DFT results

ensemble Monte Carlo (on r²SCAN's valleys corrected by HSE06) gives tetragonal MgCu₂SiTe₄ (space group I4̄2m, tetragonal) an electron vd (20 kV/cm) of 0.539 10⁷ cm/s.
ensemble Monte Carlo (on r²SCAN's valleys corrected by HSE06) predicts that cubic VCu₃Se₄ (space group P4̄3m, cubic) has an electron vd (20 kV/cm) of 0.0425 10⁷ cm/s.